Simulation summary

Calculations on a Cl atom (bonded to In) of intact adsorbed InCl3 on bare Si(100), with buckled dimers (p(2×2)) (coverage 0.85 per nm²) with r²SCAN ΔSCF on r²SCAN+rVV10 geometries (remark: its lab check passed, but had no case like this; partly dissociated, with a bond stretched by over 18%; at best metastable, as a reacted form is lower; a charge-transfer final state, so the main line may lie higher) yield a Cl 2p3/2 binding energy (referenced to the vacuum level of the adsorbate-free surface, calibrated to one measured line) of 202.90 eV.

Calculations on a Cl atom (bonded to Al; one of 3 alike) of intact adsorbed AlCl3 on amorphous SiO2 with 4.1 Si-CH3 per nm² (coverage 0.69 per nm²) with PBEsol ΔSCF on r²SCAN+rVV10 geometries (remark: its lab check passed, but had no case like this; one small patch, and a learned potential made the glass) yield a Cl 2p3/2 binding energy (referenced to the vacuum level of the adsorbate-free surface, calibrated to one measured line) of 203.83 eV.